Task: estimate the DFT (LDA) result for Cd₂SnS₃ (space group #164) (in the Pb₂SnS₃ lattice) (remark: doubtful: the gap is so narrow that the bands may be crossed or inverted).
Answer: theoretical band gap 0.1 eV

Q: What does r2SCAN+SOC give for Zn₃Cu (space group #139) (in the Au₃Cu lattice)?
A: The theoretical band gap is 0.0 eV.

Q: What does sX-LDA give for GaCl2Br (space group C2/m) (at 1.5 GPa)?
A: The theoretical band gap is 4.6 eV.

Task: estimate the HSEsol result for YPdSi₂ (space group #166).
Answer: theoretical band gap 0.0 eV

Task: estimate the vdW-DF3-opt2 result for Ca2CdSe3 (space group Immm).
Answer: theoretical band gap 0.2 eV

Task: estimate the HSE12 result for MgCN₂ (space group #166) ((0001) plane strained biaxially by +2.25%).
Answer: theoretical band gap 5.7 eV

Task: estimate the HSE12s result for ZnSnAs₂ (space group #115).
Answer: theoretical band gap 0.5 eV
As measured, ZnSnAs2 (sphalerite) has a band gap of 0.7 eV (298 K, approximate, high-temperature form).

Task: estimate the DFT (r2SCAN) result for B2 WMo (space group #221).
Answer: theoretical band gap 0.0 eV

Task: estimate the hybrid DFT (HSE06) result for TiNbCo₄Al₂ (space group #25).
Answer: theoretical band gap 0.0 eV

Q: What does DFT (LDA) give for PbRuTeO₆ (space group #149) (at 2.5 GPa)?
A: The theoretical band gap is 0.0 eV.

Q: What does hybrid DFT (HSE06) give for PtS (space group #84) (-4.5% uniaxial deformation along [110])?
A: The theoretical band gap is 1.1 eV.
In the lab, PtS (tetragonal, B17, P42/mmc) shows a band gap of 0.64 eV (polycrystal, thermal gap, p-type).

Q: What does DFT (r2SCAN) give for InGa2BP4 (space group R3m) (+0.5% biaxial strain in the (0001) plane)?
A: The theoretical band gap is 0.3 eV.